S<sub>N</sub> (site 1 of 2) in ordered Ga<sub>2.5</sub>Al<sub>0.5</sub>NAs<sub>2</sub> (Cm) (1 out of 6) was studied in N12 (remark: doubtful: it includes the strain energy of another functional's geometry), where its substitution energy E<sub>sub</sub> equals -0.98 eV.

Within PET-OMat-S (machine-learned potential), Sb<sub>Si</sub> (next to 4 Mo, 3 Si and 3 Ti) in Mo<sub>2</sub>Ti<sub>4</sub>Si<sub>5</sub> (C2/c) (1 out of 20) is found to have a substitution energy E<sub>sub</sub> of 1.82 eV.

The (110) surface of Cu<sub>2</sub>FeSc<sub>8</sub> (C2/m) (d<sub>slab</sub> = 4.5 Å) was studied in GGA-PBEsol, where its mean density of states in a window of roughly ±0.2 eV centred on E<sub>F</sub> equals 1.375 states/eV per atom.

Within r²SCAN+SOC, the (110) surface of CaPtZn3 (Cmcm) (20.5 Å film) is found to have a computed band gap of 0.00 eV.

Within BLYP, Sn substituting for Sb in Y2Pd6Sb3 (P31m) (1 in 9) (remark: doubtful: it includes the strain energy of another functional's geometry) is found to have a substitution energy E<sub>sub</sub> of 0.12 eV.

Within DFT-LDA, neutral V<sub>Cd</sub> (site 2 of 4) in Zn<sub>2</sub>Cd<sub>4</sub>S<sub>3</sub>Te<sub>3</sub> (P1) (24-atom cell, μ<sub>i</sub> = μ<sub>i</sub>(pure element)) (remark: doubtful: it includes the strain energy of another functional's geometry) is found to have a ΔE<sub>f</sub> of 2.45 eV.

Within PBEsol+D3(BJ), the (100) surface of In<sub>2</sub>AgNaTe<sub>4</sub> (I-42m) (d<sub>slab</sub> = 12.8 Å) is found to have a VBM depth below vacuum of 4.69 eV.

Within DD-r²SCANH, Ir<sub>Cu</sub> in chalcopyrite-type CuPN<sub>2</sub> (1 out of 10) is found to have a computed energy gap between occupied and unoccupied states of 1.921 eV.

ordered Hf<sub>0.125</sub>Zr<sub>0.125</sub>Ti<sub>0.75</sub>N (Fmmm) was studied in GFN1-xTB (tight binding), where its cell volume per atom equals 9.4 Å³ per atom.

PbSn<sub>5</sub>SiO<sub>8</sub> (P-4m2) (intermediate pair configuration) was studied in GGA-PBEsol (remark: doubtful: the cells may differ in a second way, such as a distortion that only some of them made, so their differences needn't come from the stated change), where its pair binding energy (negative = bound) equals 0.042 eV.

Within HSE, neutral Ir<sub>Hf</sub> in RhIrHfSc (F-43m) (32-atom cell, μ<sub>i</sub> = μ<sub>i</sub>(pure element)) (remark: doubtful: it includes the strain energy of another functional's geometry) is found to have a ΔE<sub>f</sub> of 1.80 eV.

Within PBEsol+SOC, ZnNdAsO (P4/nmm) is found to have a magnetic moment of 0.74 μB per atom.